{"formula": "amorphous InGaZnO4 with 6.9 OH per nm²", "case": "surface Ga atom (bonded to 4 O, and to N of the adsorbate; 2.3 Å below the adsorbate-free surface's top heavy atom) beside intact adsorbed aniline, coverage 0.86 per nm²", "xc": "r²SCAN ΔSCF on r²SCAN+rVV10 geometries", "remark": "its lab check passed, but had no case like this; one small patch, and a learned potential made the glass; the surface is metastable, as it has a lower form", "core-level Ga 2p3/2 binding-energy shift (relative to the substrate's own line) [eV]": 0.47, "initial-state part of the Ga 2p3/2 shift (relative to the substrate's own line) [eV]": 0.38, "final-state (screening) part of the Ga 2p3/2 shift (relative to the substrate's own line) [eV]": 0.09}